Simulation summary

1. LaY2Cu3O6 in C2/m: r²SCAN mean distance from La to its 6 nearest neighbours 2.433 Å, mean distance from Y to its 6 nearest neighbours 2.292 Å
2. La3YGePTe2 in Pm: r²SCAN mean distance from La to its 6 nearest neighbours 3.156 Å, mean distance from Y to its 6 nearest neighbours 3.076 Å
3. La3Tl3S3TeSe2 in Cm: r²SCAN mean distance from La to its 6 nearest neighbours 3.003 Å
4. La3Y2Ta2O12 in Cm: r²SCAN mean distance from La to its 6 nearest neighbours 2.455 Å, mean distance from Y to its 6 nearest neighbours 2.352 Å
5. La5YMo2O12 in P1: r²SCAN (remark: not the ground state) mean distance from La to its 6 nearest neighbours 2.432 Å